DFT results

According to DFT (r2SCAN), B4CoFe3 (No. 6) has a stiffness coefficient c46 of 1.5 GPa.

According to DFT (r2SCAN), Ca2F8Si (No. 12) has a stiffness coefficient c46 of 13.3 GPa.

According to DFT (r2SCAN), Ge4Hf5 (No. 62) has a stiffness coefficient c44 of 94.7 GPa, a stiffness coefficient c55 of 77.2 GPa and a stiffness coefficient c66 of 57.0 GPa.

At the DFT (r2SCAN) level, AgSb3Zr5 (No. 193) shows a stiffness coefficient c11 of 222 GPa, a stiffness coefficient c12 of 82.4 GPa, a stiffness coefficient c13 of 59.8 GPa, a stiffness coefficient c33 of 242 GPa and a stiffness coefficient c44 of 50.9 GPa.

According to r2SCAN+rVV10, Ba5PdSe4 (No. 139) has a stiffness coefficient c11 of 66.5 GPa, a stiffness coefficient c12 of 37.6 GPa, a stiffness coefficient c13 of 13.1 GPa, a stiffness coefficient c33 of 89.0 GPa, a stiffness coefficient c44 of 15.1 GPa and a stiffness coefficient c66 of 38.8 GPa.

According to DFT (r2SCAN), marcasite-type RuTe2 (No. 58) has a stiffness coefficient c44 of 53.5 GPa, a stiffness coefficient c55 of 85.9 GPa and a stiffness coefficient c66 of 101 GPa.

At the DFT (r2SCAN) level, Hf4P5Sc (No. 166) shows a stiffness coefficient c11 of 245 GPa, a stiffness coefficient c12 of 72.0 GPa, a stiffness coefficient c13 of 103 GPa, a stiffness coefficient c33 of 214 GPa, a stiffness coefficient c44 of 117 GPa and a stiffness coefficient c14 of 42.4 GPa.

According to DFT (r2SCAN), AlAu3Ga4Y2 (No. 115) has a stiffness coefficient c11 of 149 GPa, a stiffness coefficient c12 of 67.0 GPa, a stiffness coefficient c13 of 93.8 GPa, a stiffness coefficient c33 of 164 GPa, a stiffness coefficient c44 of 40.9 GPa and a stiffness coefficient c66 of 42.1 GPa.